Simulation summary

## Cd3Zn2Se4Te in Imm2
SevenNet-l3i5+D3(BJ) (machine-learned potential) results
formation energy per atom: -0.5 eV per atom

## TaNb₂MoW₁₂ in Fmmm
r2SCAN meta-GGA results
average volume per atom: 16 Å3/atom